Calculated properties

formula  system  theory  remark  result
BHCl$_{2}$(a) → BHCl(a) + Cl(a) on the Rh(100) facet  -  harmonic transition-state theory on optB88-vdW//rev-vdW-DF2  the same calculation in rev-vdW-DF2 missed its lab check on barriers; further bonds break past the saddle  log₁₀ of the forward rate constant k$_{f}$ (s⁻¹) at 200 °C 12.7; log₁₀ of the forward rate constant k$_{f}$ (s⁻¹) at 300 °C 12.7; log₁₀ of the forward rate constant k$_{f}$ (s⁻¹) at 400 °C 12.7; log10(k$_{rev}$/s⁻¹) at 300 °C, per site at unit coverages 8.1; log10 of the reaction probability per gas-surface collision at 300 °C 0.0
the reaction Ta(NH3)Br5* → TaBr5* + NH3* on N-terminated ε-TaN(10-11)  -  harmonic transition-state theory on rev-vdW-DF2  this method missed its lab check on barriers; the path may rise further; only an estimate, as no saddle converged; a reactant or product has no intact minimum; further bonds break past the saddle  log₁₀ of the forward rate constant k$_{f}$ (s⁻¹) at 200 °C 10.1; log₁₀ of the forward rate constant k$_{f}$ (s⁻¹) at 300 °C 10.6; log₁₀ of the forward rate constant k$_{f}$ (s⁻¹) at 400 °C 10.9
reaction Mo(CH2CHCH2)Cp(CO)2* → MoCp(CO)2* + CH2CHCH2* on Mo(321) precovered with 10.8 H per nm²  1.67 nm² of surface per periodic cell  harmonic transition-state theory on RPBE//rev-vdW-DF2  an adsorbate's ring lies on the surface, and has nearly left its metal; may be too fast, as any rise to the separated fragments isn't counted; the reactant is unbound in this method, so this means little  log₁₀ of the forward rate constant k$_{f}$ (s⁻¹) at 200 °C 13.0; log₁₀ of the forward rate constant k$_{f}$ (s⁻¹) at 300 °C 13.1; log₁₀ of the forward rate constant k$_{f}$ (s⁻¹) at 400 °C 13.1
reaction Ir(EtCp)(chd)* + O* → Ir(EtCp)* + cyclo[CH(O)CHCH2CH2CHCH]* on Ir(211) precovered with 7.7 O per nm²  1.82 nm² cell, chd: 1,3-cyclohexadiene  harmonic transition-state theory on r2SCAN+rVV10//rev-vdW-DF2  the same calculation in rev-vdW-DF2 missed its lab check on clean surfaces' barriers; an adsorbate's ring lies on the surface, and has nearly left its metal; the barrier may be too high, as the path starts above the reactants' lowest state; the path may rise further; only an estimate, as no saddle converged; may be too fast, as any rise to the separated fragments isn't counted; further bonds break past the saddle  log₁₀(k$_{1}$/s⁻¹), forward step, per site with θ = 1 for each adsorbed reactant, T = 200 °C -25.7; log₁₀(k$_{1}$/s⁻¹), forward step, per site with θ = 1 for each adsorbed reactant, T = 300 °C -18.4; log₁₀(k$_{1}$/s⁻¹), forward step, per site with θ = 1 for each adsorbed reactant, T = 400 °C -13.2